compound, space group, case, theory, remark, ¹⁷O HFC principal value A_ii (lowest in magnitude) [MHz], ¹⁷O HFC principal value A_ii (second largest in magnitude) [MHz], oxygen-17 hyperfine interaction tensor eigenvalue farthest from zero [MHz], core correction A_1c to the ¹⁷O Fermi-contact hyperfine coupling [MHz]
4H-silicon carbide, P6₃mc, "boron dopant on a carbon site paired with an interstitial oxygen atom, 4H polytype, charge +2, spin 1/2, on the quasi-cubic site of C, about Cs symmetry, nucleus: O with 1 B at 1.32 Å and 2 Si at 1.80 to 1.83 Å, part of the defect, 1.32 Å from the atom with the most spin", HSE06 hybrid DFT, -, 7.27, 8.45, -60.0, 19.1
HfSiO4, I41/amd, "Al on Si's site, charge 0, spin 1/2, about Cs symmetry, nucleus: O with 1 Si at 1.63 Å and 2 Hf at 2.12 to 2.27 Å, 2.8 Å from the atom with the most spin, mean of 2 alike", HSE06 hybrid DFT, "a lower, rearranged state exists", 0.49, 0.60, -9.32, 2.48
monoclinic ZrO2, P21/c, "interstitial O, charge +1, spin 1/2, about C1 symmetry, nucleus: O with 3 Zr at 2.07 to 2.15 Å and 1 O at 2.24 Å, 2.24 Å from the atom with the most spin", HSE06 hybrid DFT, this charge is never the stable one, -0.40, -0.67, -84.6, 24.0
monoclinic hafnium oxide, P2₁/c, "carbon dopant on an oxygen site paired with a fluorine dopant on an oxygen site, charge +2, spin 1/2, on the O site with 3 Hf at a mean 2.08 Å and the O site with 3 Hf at a mean 2.08 Å, about C1 symmetry, nucleus: O with 3 Hf at 2.05 to 2.13 Å, 2.77 Å from the atom with the most spin", HSE06 hybrid DFT, -, -2.61, -3.00, -13.2, 2.68